Relaxed structures from a DFT study of tricarbonyl(2,3-dimethylbutadiene)ruthenium adsorbed on bare α-MoO3(010)

They can include metastable forms and reference structures, such as a clean host or a free molecule. Learned potentials proposed many of the starting structures, and made any amorphous part.

A slab (C9H10Mo18O57Ru), relaxed in r2SCAN+rVV10 with the first 27 atoms held:
95
Lattice="11.0355 0 0 0 11.7096 0 0 0 27" pbc="T T F"
O 2.753 3.767 5
O 6.432 3.767 5
O 10.111 3.767 5
O 2.753 7.671 5
O 6.432 7.671 5
O 10.111 7.671 5
O 2.753 11.574 5
O 6.432 11.574 5
O 10.111 11.574 5
Mo 2.754 3.602 6.657
Mo 6.432 3.602 6.657
Mo 10.111 3.602 6.657
Mo 2.754 7.505 6.657
Mo 6.432 7.505 6.657
Mo 10.111 7.505 6.657
Mo 2.754 11.409 6.657
Mo 6.432 11.409 6.657
Mo 10.111 11.409 6.657
O 2.754 1.868 6.876
O 6.432 1.868 6.876
O 10.111 1.868 6.876
O 2.754 5.771 6.876
O 6.432 5.771 6.876
O 10.111 5.771 6.876
O 2.754 9.674 6.876
O 6.432 9.674 6.876
O 10.111 9.674 6.876
O 0.914 3.904 7.192
O 4.593 3.899 7.188
O 8.273 3.902 7.191
O 0.91 7.802 7.204
O 4.591 7.803 7.186
O 8.275 7.805 7.206
O 0.912 11.699 7.196
O 4.594 11.706 7.189
O 8.275 11.701 7.199
O 2.761 3.901 9.017
O 6.429 3.9 9.015
O 10.11 3.899 9.04
O 2.755 7.806 9.018
O 6.425 7.803 8.989
O 2.764 11.706 9.014
O 6.432 11.707 9.013
O 10.108 7.811 9.071
O 10.11 11.707 9.081
O 0.915 2.026 9.292
O 8.27 2.031 9.313
O 4.595 5.93 9.33
O 8.27 5.924 9.337
O 4.597 9.829 9.338
O 4.596 2.026 9.355
O 0.914 5.924 9.364
O 0.923 9.835 9.386
O 8.262 9.836 9.389
Mo 4.591 8.091 9.55
Mo 0.929 0.297 9.575
Mo 4.597 0.286 9.562
Mo 8.266 0.3 9.575
Mo 0.92 4.182 9.563
Mo 4.595 4.194 9.561
Mo 8.269 4.189 9.562
Mo 0.92 8.093 9.583
Mo 8.256 8.095 9.556
O 4.605 0.109 11.222
O 1.024 0.216 11.234
O 8.187 0.196 11.238
O 0.959 3.981 11.216
O 4.6 4.045 11.223
O 8.23 4.017 11.22
O 0.984 7.907 11.239
O 4.606 7.921 11.212
O 8.12 7.881 11.211
O 10.168 10.047 12.047
O 10.171 5.793 12.692
H 6.424 9.116 12.686
H 6.432 7.035 12.928
C 9.916 9.387 12.951
C 9.911 6.704 13.335
H 6.981 10.668 13.33
C 6.54 9.707 13.592
H 6.912 5.679 13.96
C 6.507 6.691 13.958
H 5.536 9.902 13.983
H 5.49 6.64 14.361
Ru 9.423 8.23 14.378
C 7.356 9.015 14.641
C 7.337 7.595 14.818
H 8.38 10.803 15.247
C 10.995 8.366 15.456
C 8.251 9.753 15.482
C 8.212 7.064 15.822
H 8.309 5.985 15.857
O 0.875 8.458 16.135
H 8.335 9.519 16.536
H 8.301 7.55 16.786

A slab (C9H10Mo18O57Ru), relaxed in r2SCAN+rVV10 with the first 27 atoms held:
95
Lattice="11.0355 0 0 0 11.7096 0 0 0 27" pbc="T T F"
O 2.753 3.767 5
O 6.432 3.767 5
O 10.111 3.767 5
O 2.753 7.671 5
O 6.432 7.671 5
O 10.111 7.671 5
O 2.753 11.574 5
O 6.432 11.574 5
O 10.111 11.574 5
Mo 2.754 3.602 6.657
Mo 6.432 3.602 6.657
Mo 10.111 3.602 6.657
Mo 2.754 7.505 6.657
Mo 6.432 7.505 6.657
Mo 10.111 7.505 6.657
Mo 2.754 11.409 6.657
Mo 6.432 11.409 6.657
Mo 10.111 11.409 6.657
O 2.754 1.868 6.876
O 6.432 1.868 6.876
O 10.111 1.868 6.876
O 2.754 5.771 6.876
O 6.432 5.771 6.876
O 10.111 5.771 6.876
O 2.754 9.674 6.876
O 6.432 9.674 6.876
O 10.111 9.674 6.876
O 0.911 -0.001 7.207
O 8.275 -0.001 7.201
O 0.912 3.893 7.204
O 4.591 3.895 7.19
O 8.275 3.893 7.195
O 0.915 7.802 7.192
O 4.593 7.803 7.19
O 8.271 7.805 7.189
O 4.593 11.708 7.187
O 2.759 0 8.996
O 6.428 0 9.009
O 2.755 3.899 9.04
O 6.428 3.903 9.012
O 2.753 7.8 9.021
O 6.431 7.804 9.031
O 10.113 7.8 9.021
O 10.111 0.006 9.052
O 10.109 3.899 9.071
O 0.916 5.928 9.332
O 4.59 5.937 9.327
O 8.273 5.936 9.306
O 0.916 9.82 9.322
O 4.589 9.827 9.32
O 8.274 9.825 9.324
O 0.921 2.028 9.399
O 4.592 2.025 9.379
O 8.261 2.027 9.403
Mo 0.924 0.283 9.547
Mo 4.594 0.283 9.558
Mo 8.263 0.282 9.57
Mo 0.917 4.194 9.586
Mo 4.595 4.2 9.569
Mo 8.26 4.203 9.577
Mo 0.915 8.086 9.554
Mo 4.592 8.093 9.561
Mo 8.274 8.089 9.558
O 1.017 0.042 11.2
O 4.595 0.071 11.212
O 8.202 0.056 11.222
O 0.948 4.076 11.25
O 4.633 4.075 11.229
O 8.181 4.118 11.237
O 0.914 7.933 11.219
O 4.581 7.949 11.223
O 8.287 7.937 11.221
O 9.922 2.117 12.136
H 10.857 9.973 12.539
O 3.081 2.12 12.798
H 1.899 9.991 12.773
C 10.561 1.775 13.025
H 9.299 10.462 13.226
C 2.184 1.779 13.422
C 10.27 10.023 13.454
H 10.095 8.995 13.787
C 2.253 10.018 13.801
H 3.256 10.446 13.814
H 2.332 8.982 14.148
Ru 0.671 1.173 14.421
C 10.955 10.786 14.546
C 1.34 10.779 14.714
H 9.152 0.028 15.221
C 10.205 11.612 15.444
C 0.501 2.649 15.619
C 1.863 11.593 15.772
H 2.941 11.704 15.809
O 0.386 3.503 16.372
H 10.443 11.633 16.501
H 1.381 11.61 16.741
